PBEsol run on tetragonal MnCo2CuN in P4/mmm (remark: without LO-TO splitting) finished: ω_max(Γ) = 598 1/cm
PET-OMAD-S (machine-learned potential) run on Ta2Ti2CN in P3m1 (remark: without LO-TO splitting) finished: ω_max(Γ) = 658 1/cm
PET-MAD-S 1.6 (machine-learned potential) run on hexagonal Zn3Ag in P-6m2 finished: formation energy per atom = 0.0 eV per atom; vs experiment: Zn3Ag (P63/mmc): formation enthalpy = -21.8 kJ/mol (298 K)
LDA run on trigonal Cd2Zn2SSe3 in P3m1 finished: average electron effective mass = 0.07 mₑ
PBEsol run on monoclinic BaHOAt in C2/m (remark: doubtful) finished: harmonic average of the effective mass of holes over crystal directions = 1.126 mₑ
rVV10 run on monoclinic Bi3SbTe4Br4 in Cm finished: formation energy per atom = -0.6 eV per atom
r²SCAN run on BiScF6 in R-3 finished: signed birefringence (n_ε − n_ω) = 0.000
PBEsol run on orthorhombic CaScZn4 in Pmmm, +1% biaxial strain parallel to (001) finished: DOS within ~0.2 eV of E_F = 0.586 states/eV per atom, energy difference ΔE with respect to the unstrained lattice = 1.442 meV atom⁻¹, avg. in-plane stress (+ = tension) = 1.263 GPa
PBEsol run on cubic Fr2KYCl6 in Fm-3m finished: bulk elastic modulus = 18 GPa
v2-sregTM run on cubic Sc2IrCu in Fm-3m finished: DOS within ~0.2 eV of E_F = 0.589 states/eV per atom, average electron speed at the Fermi level = 4.880 10⁵ m/s
r²SCAN+D4 run on trigonal Ca2CdO3 in P-3m1 finished: static relative permittivity = 15
LDA run on galena (PbS) in Fm-3m, +3% uniaxial strain along [110], other dimensions held finished: energy difference ΔE with respect to the unstrained lattice = 7.342 meV atom⁻¹, σ_uniaxial (tensile > 0) = 3.098 GPa
revTPSS run on cubic TiHfCr4 in F-43m finished: formation energy per atom = -0.1 eV per atom
HSE06 run on triclinic LuMoO4Br in P-1 finished: mean atomic volume = 17 Å³/atom
AM05 run on monoclinic BaSrAg2SbAs in C2/m (remark: doubtful: it includes the strain energy of another functional's geometry) finished: mixing energy relative to BaSrAg2Sb2 and BaSrAg2As2 in the P-3m1 structure = 9.311 meV atom⁻¹
PET-MAD-S 1.6 (machine-learned potential) run on cubic AgAuSn in F-43m finished: mean atomic volume = 22 Å³/atom